Computed values

Crystal & Space group & Case & Functional & Remark & E_surf [J/m2] \\
\hline
NbZnGa & P4/nmm & (100) surface, 3.7 Å film & optB88-vdW & doubtful: it includes the strain energy of another functional's geometry & 1.9 \\
(101̄1) rhombohedral Ag₇In₆ surface & R3̄m & 14.4 Å thin film & DFT-r2SCAN & - & 0.6 \\
(101̄0) hexagonal SrMgAl₄ surface & P6/mmm & 12.0 Å thin film & DFT-r2SCAN & - & 1.0 \\
SrAu2Zn2 & I4/mmm & (100) surface, 4.2 Å film & DFT-PBEsol & - & 0.9 \\
(112̄0) rhombohedral BaGdO₂ surface & R3̄m & 7.1 Å thin film & DFT-HSE06 & doubtful: it includes the strain energy of another functional's geometry & 0.8 \\
(101̄1) hexagonal TiCo₆Si₆ surface & P6/mmm & 10.9 Å thin film & MACE-MPA-0 (machine-learned potential) & - & 2.1 \\
(001) orthorhombic SrMg₂Pt surface & Cmcm & 12.2 Å thin film & DFT-HSE06 & doubtful: it includes the strain energy of another functional's geometry & 0.7 \\
(101̄0) hexagonal RbNiBr₃ surface & P6₃/mmc & 12.5 Å thin film & r2SCAN+rVV10 & not the ground state & 0.2 \\
(112̄0) rhombohedral In₃Ga₂P₂Sb₃ surface & R3m & 4.3 Å thin film & DFT-r2SCAN & - & 0.4 \\
(010) monoclinic Ag₂Al surface & Cm & 4.4 Å thin film & DFT-r2SCAN & - & 1.1 \\
(110) tetragonal Ni₅CuAl₄ surface & P4/mmm & 8.1 Å thin film & DFT-HSE06 & doubtful: it includes the strain energy of another functional's geometry & 1.7 \\
(110) tetragonal Ag₅Al₄ surface & I4/mmm & 12.3 Å thin film & PET-OMat-S (machine-learned potential) & - & 0.9 \\
(110) cubic V₃Ir surface & Fm3̄m & 4.2 Å thin film & MACE-MPA-0 (machine-learned potential) & - & 2.4 \\
(010) monoclinic Cs₂CaCd₂S₄ surface & C2/m & 6.3 Å thin film & DFT-HSE06 & doubtful: the cell's symmetry or starting geometry may have kept it from a lower structure & 0.5 \\
(100) tetragonal In₅PAs₂Sb₂ surface & I4̄m2 & 8.8 Å thin film & DFT (LDA) & doubtful: it includes the strain energy of another functional's geometry & 0.6 \\
(110) tetragonal Hf₂MoIn surface & P4/mmm & 4.8 Å thin film & PET-OMAD-S (machine-learned potential) & - & 1.8 \\
(100) tetragonal Th₂NSbO surface & I4̄m2 & 8.0 Å thin film & MACE-MPA-0 (machine-learned potential) & - & 1.1 \\
(112̄0) rhombohedral Ni₃Cu surface & R3̄m & 4.9 Å thin film & BEEF-vdW & doubtful: it includes the strain energy of another functional's geometry & 2.1 \\
(010) monoclinic SrTlO₂Br surface & P2₁/m & 6.5 Å thin film & DFT-HSE06 & - & 0.4 \\
MgLaSc2Pd4 & R-3m & (11-20) surface, 9.1 Å film & DFT-PBEsol & - & 1.3 \\
(010) monoclinic Cs₂PbSn₂Te₄ surface & C2/m & 6.6 Å thin film & DFT-PBEsol & - & 0.3 \\
(112̄0) trigonal Sc₂C surface & P3̄m1 & 8.2 Å thin film & DFT-HSE06 & doubtful: it includes the strain energy of another functional's geometry & 1.7 \\
(112̄0) hexagonal TaNbN₂ surface & P6̄m2 & 4.4 Å thin film & DFT-r2SCAN & - & 3.3 \\
NiIn3 & P42/mnm & (100) surface, 6.8 Å film & GAM & doubtful: it includes the strain energy of another functional's geometry & 0.6 \\